Q: What does r2SCAN give for aluminum solute at the Σ3[1-10](112) symmetrical tilt grain boundary in body-centered cubic molybdenum (one impurity atom per 0.73 nm²) (remark: not checked against measurements)?
A: The surface segregation energy from a substitutional site in bulk Mo, solute at its most stable site on either fracture surface (negative if bound) is -0.82 eV.